First-principles data

[DFT-r2SCAN] cotunnite HfO2, W-for-Hf substitution, 1-in-8 replacement: net spin magnetic moment per cell = 2 μB
[r²SCAN+rVV10] RbBi2 in Fd-3m, In substituting for Bi, 1 in 16 (remark: doubtful: it includes the strain energy of another functional's geometry): substitution energy = 0.53 eV